Computed values

Within r²SCAN+U, Fe$_{2}$TiO$_{5}$ (#9) is found to have a bulk elastic modulus of 186 GPa.
RbHg$_{2}$O$_{2}$ (#2) was studied in r2SCAN, where its bulk elastic modulus equals 22 GPa.
Within r2SCAN, the (112) face of V$_{8}$WGe (#10) is found to have a surface energy γ of 2.63 J m-2.
Within r²SCAN+rVV10, Pr2B4O8ICl (P1) is found to have a density of 4.60 g/cm³ and a ΔE vs. competing phases of 24 meV/atom.
The (011) face of pentahydrite (MgSO$_{4}$·5H$_{2}$O) was studied in r²SCAN+rVV10, where its surface energy γ equals 0.33 J m-2.
Ca$_{3}$AlAs$_{3}$ (#64) was studied in r2SCAN, where its cell volume per atom equals 25.2 Å^3/atom.
Within HSE06, KFeCrV2O8(OH) (P21/m) is found to have a calculated band gap of 2.37 eV.
ScNi$_{2}$Al$_{2}$Si (#65) (non-spin-polarized) was studied in r2SCAN, where its density equals 4.70 g/cm³, its cohesive energy (E$_{coh}$) equals 4.87 eV/atom and its total density of states (TDOS) at E$_{F}$ equals 0.511 per eV per atom.
Within G0W0 from HSE06 with spin-orbit coupling, Bi$_{2}$Te$_{3}$ (#12) is found to have a signed inversion gap at the G0W0 level (negative when bands are inverted) of 0.43 eV, a G₀W₀ margin of the topological class of 0.43 eV and a lasting inversion energy from one-shot GW of 0.43 eV.
Within r2SCAN, CoSnSi$_{2}$ (#127) is found to have an E$_{f}$ of 0.05 eV/atom.
Ni3CuAl4 (P4/mmm) was studied in the RPA on formation and cohesion (on r²SCAN's orbitals), where its RPA formation energy equals -0.52 eV/atom and its atomisation energy per atom within the random phase approximation (RPA) equals 4.14 eV/atom.
Within r²SCAN+rVV10, AlLi6Cl9 (P-31m) is found to have a cell volume per atom of 17.9 Å^3/atom.
Ba$_{2}$HfNbTe$_{6}$ (#14) was studied in r2SCAN (remark: the magnetic order is undecided), where its maximum magnetic moment on an individual atom equals 0.86 Bohr magnetons, its saturation magnetisation μ_0M_s equals 0.04 T, its abs((N_↑ − N_↓)/(N_↑ + N_↓)) at E$_{F}$ equals 65 % and its energy change from FM to the most stable non-FM ordering equals 1 meV per magnetic atom.
MgAu$_{3}$Al$_{5}$ (#15) was studied in r2SCAN, where its E$_{f}$ equals -0.47 eV/atom.
Co$_{3}$Ni$_{3}$Cu (#166) was studied in r2SCAN (remark: the magnetic order is undecided), where its maximum magnetic moment on an individual atom equals 1.99 Bohr magnetons, its saturation magnetisation μ_0M_s equals 0.00 T, its abs((N_↑ − N_↓)/(N_↑ + N_↓)) at E$_{F}$ equals 0.00 % and its energy change from FM to the most stable non-FM ordering equals 0.0 meV per magnetic atom.
When FeMoO4 (β (MnMoO4 type, monoclinic), C2/m) is measured, the density is 4.368 g/cm³ (X-ray density). Within r²SCAN+U, ferrous molybdate (FeMoO4) (P2_1) is found to have a density of 5.52 g/cm³.
CrPt (#123) was studied in PBEsol, where its E$_{f}$ equals -0.17 eV/atom.
InSn3Sb (C2/m) was studied in r²SCAN+rVV10, where its cell volume per atom equals 35.0 Å^3/atom.
TaFeAl$_{2}$ (#8) was studied in r2SCAN, where its cell volume per atom equals 14.5 Å^3/atom.
Within r2SCAN, WCu3 (P-3) is found to have an E$_{f}$ of 0.07 eV/atom.
HfAl (#123) was studied in r2SCAN, where its magnetization M equals 0.00 μB per atom.
Within r²SCAN+rVV10, GaReI$_{6}$ (#2) is found to have a density of 5.14 g/cm³, a ΔE vs. competing phases of 20 meV/atom and a cohesive energy (E$_{coh}$) of 2.76 eV/atom.
CdGaTe$_{2}$I (#8) was studied in r²SCAN+rVV10, where its density equals 5.47 g/cm³, its ΔE vs. competing phases equals 34 meV/atom and its cohesive energy (E$_{coh}$) equals 2.65 eV/atom.
Ga3TiO6 (C2/m) was studied in r²SCAN+U, where its density equals 4.68 g/cm³ and its ΔE vs. competing phases equals 14 meV/atom.